Computed values

Calculations on ThUAu₄ (#191) with r2SCAN yield a heat of formation of -0.63 eV/atom. With r2SCAN+rVV10, we obtain for BaSb₂O₄ (#15) a heat of formation of -1.97 eV/atom. Calculations on RbLuHgF6 (P-6) with r2SCAN yield a heat of formation of -3.13 eV/atom. Calculations on LaInSe₂ (#225) with HSEsol yield a heat of formation of -1.37 eV/atom. Calculations on K₄Tc₂NCl₉ (#123) with r2SCAN+rVV10 yield a heat of formation of -1.65 eV/atom. Calculations on LuSBr (#166) with r2SCANh yield a heat of formation of -2.17 eV/atom. Calculations on PbGe₇Te₈ (#160) with r2SCAN+rVV10 yield a heat of formation of -0.08 eV/atom. With HSEsol, we obtain for double perovskite Cs₂BiInCl₆ a heat of formation of -1.49 eV/atom. With r2SCANh, we obtain for Ra₂SrTeF₄ (#123) a heat of formation of -3.64 eV/atom. With r2SCAN0, we obtain for CsCaAlF6 (F-43m) a heat of formation of -3.87 eV/atom. With r2SCAN+rVV10, we obtain for CuCrTeSe (#156) a heat of formation of -0.35 eV/atom. Calculations on CsRbMg₂Bi₂ (#99) with r2SCAN+rVV10 yield a heat of formation of -0.63 eV/atom. With r2SCAN, we obtain for K₂RuSbO₆ (#123) a heat of formation of -1.51 eV/atom. With PBE, we obtain for Cs2TaTe3 (Imm2) a heat of formation of -0.71 eV/atom. With r2SCAN, we obtain for Ca₅Pd₉B₂Bi₂ (#187) a heat of formation of -0.68 eV/atom. With PBE, we obtain for Rb₂PdP₂ (#63) a heat of formation of -0.53 eV/atom. Calculations on CaRhIn (#62) with PBE yield a heat of formation of -0.53 eV/atom. Calculations on bracewellite (CrO(OH)) with r2SCAN+U yield a heat of formation of -1.92 eV/atom. As measured, Cr2O3(H2O) (phase not stated) has a formation enthalpy of -358 kcal/mol, or -1.94 eV/atom (298 K). With r2SCAN, we obtain for YbNiBiF (#129) a heat of formation of -1.63 eV/atom. With PBE, we obtain for V₇Ga (#200) a heat of formation of -0.10 eV/atom. Calculations on KNaAu₂O₄ (#10) with r2SCAN+rVV10 yield a heat of formation of -0.86 eV/atom. Calculations on LiAs₃Se₅ (#2) with r2SCAN yield a heat of formation of -0.31 eV/atom. With r2SCAN, we obtain for SrGaSiH (P63mc) a heat of formation of -0.43 eV/atom. With r2SCAN+rVV10, we obtain for Ta₃As₂Te₂ (#166) a heat of formation of -0.50 eV/atom. With r2SCAN, we obtain for K2COS2·2H2O (P1) a heat of formation of -1.06 eV/atom. Calculations on PtGaAl (Cmm2) with r2SCAN yield a heat of formation of -0.77 eV/atom. With r2SCAN, we obtain for SrB (#63) a heat of formation of -0.10 eV/atom. Calculations on ZrGeSi (Cmcm) with PBEsol yield a heat of formation of -0.73 eV/atom. With PBE, we obtain for Mn₄Pt₅ (#139) a heat of formation of -0.43 eV/atom. Calculations on ScMgCuP₂ (#156) with r2SCAN yield a heat of formation of -0.96 eV/atom. With r2SCAN, we obtain for K2RhTl (Fm-3m) a heat of formation of 0.57 eV/atom. With r2SCAN, we obtain for Li₄TlY₃O₈ (#115) a heat of formation of -2.66 eV/atom.